Calculated properties

The (100) surface of La2SnO5 (Pbam) (9.8 Å film) was studied in PBEsol+D3, where its ionization potential equals 5.69 eV. A germanium-for-arsenic substitution (GeAs) (next to 1 As and 3 Re) in Re$_3$As$_7$ (rhenium arsenide) (#229) (substitution level 1/28) was studied in PET-OMat-S (machine-learned potential), where its substitution energy equals -0.03 eV. Within SevenNet-0 (machine-learned potential), Co2PdPtNi8 (C2/m) is found to have a volume of 11.7 Å³ per atom. The (11-20) surface of LaTlSeTe (R3m) (11.2 Å film) was studied in HSE12s+SOC, where its electron affinity equals 3.00 eV. Within HSE06, a (101) slab of Hf$_4$SnGe (hafnium tin germanide) (#124) (4.2 Å thick) (remark: doubtful: it includes the strain energy of another functional's geometry) is found to have a surface energy of 1.83 J/m². Within PET-OMat-S (machine-learned potential), intermetallic Fe$_5$Pt$_2$PdNi$_2$ (#99) is found to have an energy of formation of -0.11 eV per atom. Within HSE06+D3, a neutral sulfur antisite on the selenium site (SSe) (site 3 of 3) in Ga$_8$Se$_3$S$_5$ (#156) (simulation box of 48 atoms) is found to have a computed widest gap near the Fermi level of 2.256 eV and a computed gap between filled and empty levels of 2.256 eV. Within v2-sregTM, a neutral vacancy on the silver sublattice (VAg) (site 1 of 5) in intermetallic PtAg$_{15}$ (#187) (simulation box of 32 atoms) is found to have a density of states within about 0.4 eV of the Fermi level of 0.297 states/eV per atom. A (10$\bar{1}$0) slab of CoPtF$_6$ (cobalt platinum fluoride) (#148) (5.8 Å thick) was studied in r2SCAN, where its ionization potential equals 8.11 eV. Within PBEsol, a (10$\bar{1}$0)-oriented slab of intermetallic NaSrBi (thickness ≈ 7 Å, indices referred to the ordered cell) is found to have an ionization potential of 3.16 eV. Within PET-OMat-S (machine-learned potential), a neutral vacancy on the copper sublattice (VCu) in a sheet of Cu$_2$MoCl$_6$ (copper molybdenum chloride) (36-atom supercell, elemental reference states) is found to have a defect formation energy of 0.22 eV. Within PBEsol, intermetallic SrPd$_2$InSn (#129) (remark: without LO-TO splitting) is found to have a top optical phonon of 192 cm⁻¹. Within PBEsol, neutral xenon at an interstitial site ($\mathrm{Xe_{i}}$) in Ca$_2$LiNSe (#123) (simulation box of 40 atoms) is found to have a largest shift of a host atom of 1.850 Å. Within PET-OMat-S (machine-learned potential), CsCrVCl$_6$ (cesium chromium vanadium chloride) (#149) is found to have a shear modulus (Hill average) of 8.14 GPa, a Young's modulus (Hill average) of 21.32 GPa, an elastic constant C11 of 40.06 GPa, an elastic constant C12 of 15.13 GPa, an elastic constant C13 of 10.61 GPa and an elastic constant C33 of 23.45 GPa. Within r2SCAN, a neutral manganese antisite on the palladium site (MnPd) (site 1 of 5) in intermetallic MgMnPd$_{14}$ (#123) (simulation box of 32 atoms) is found to have a mean outward shift of the defect site's first shell of neighbours of -0.018 Å and a largest shift of a host atom of 0.023 Å. Within r²SCAN+SOC, intermetallic V$_5$GaAl$_2$ (#139) is found to have a computed band gap of 0.00 eV. Within LDA, a neutral titanium antisite on the tungsten site (TiW) in TiWB$_2$ (titanium tungsten boride) (#26) (simulation box of 32 atoms) is found to have a density of states within about 0.4 eV of the Fermi level of 0.240 states/eV per atom. Within OFR2, Ti$_2$Zr$_2$Te$_3$Se$_4$S (#6) is found to have a density of states within about 0.4 eV of the Fermi level of 0.335 states/eV per atom. A 2D sheet of NbCoTe$_2$ (niobium cobalt telluride) (#156) (number of layers: 2) was studied in HSE03 (remark: doubtful: the run may have ended in a false, metastable or unconverged electronic or spin state), where its electron affinity equals 5.08 eV. A hydrogen-for-oxygen substitution (HO) (site 1 of 3) in Bi$_2$SO$_6$ (#15) (with 8.33% hydrogen) was studied in PBEsol, where its computed widest gap near the Fermi level equals 2.558 eV and its computed gap between filled and empty levels equals 0.000 eV. Within EAM (force field), TaW2Mo (Immm) is found to have a bulk modulus of 259 GPa. A (11$\bar{2}$0)-oriented slab of TlScGeCl$_6$ (thickness ≈ 10 Å, indices referred to the ordered cell, F substituted for the outermost Cl) was studied in N12-SX, where its ionization potential equals 6.94 eV. Within PBEsol, a neutral K-on-Cs antisite (site 3 of 3) in Cs3KAg2Sb2 (Pm) (32-atom cell) is found to have a computed widest gap near the Fermi level of 1.055 eV and a computed gap between filled and empty levels of 1.055 eV. Within HSEsol, a (11$\bar{2}$0) slab of TaNb$_2$WC$_4$ (tantalum niobium tungsten carbide) (#160) (7.8 Å thick) (remark: doubtful: it includes the strain energy of another functional's geometry) is found to have a surface energy of 3.42 J/m². Within HSE06, the (100) surface of Ca2Pt2Pd2P3 (I-4m2) (4.1 Å film) (remark: doubtful) is found to have a work function of 4.17 eV. Within HSE06, a (001) slab of intermetallic Sr$_2$Pd (#62) (4.8 Å thick) is found to have a work function of 2.29 eV. Within SevenNet-0 (machine-learned potential), Pd4NiAl5 (P4/mmm) is found to have an elastic constant C44 of 45.09 GPa, a Poisson's ratio (Hill average) of 0.432, a longitudinal speed of sound in a polycrystal of 4.982 km/s, a transverse speed of sound in a polycrystal of 1.722 km/s and an elastic Debye temperature of 241.3 K. A gallium-for-nickel substitution (GaNi) in NiCo$_2$S$_4$ (nickel cobalt sulfide) (#141) (substitution level 1/4) was studied in PET-OMat-S (machine-learned potential), where its substitution energy equals -0.14 eV. Within AM05, a sheet of GeSbTe3 is found to have a density of states within about 0.4 eV of the Fermi level of 0.545 states/eV per atom. Within r2SCAN, Sn2Pb2HgSe5 (Cm) (remark: doubtful: the gap is so narrow that the bands may be inverted) is found to have a mean electron mass of 0.17 electron masses. Within MACE-MPA-0 (machine-learned potential), the (110) surface of MgZrRhZn (F-43m) (4.5 Å film) is found to have a surface energy of 1.17 J/m². Within BEEF-vdW, a hafnium-for-calcium substitution (HfCa) in intermetallic CaY$_2$Al$_9$ (#166) (substitution level 1/4) is found to have a substitution energy of 1.04 eV.